HfV3O8 (#29)
functional: r2SCAN+U
remark: the magnetic order is undecided
largest site-resolved magnetic moment: 0.85 μB
saturation magnetic polarisation J_s: 0.29 T
E(lowest non-FM order) − E(FM): 0.0 meV per magnetic atom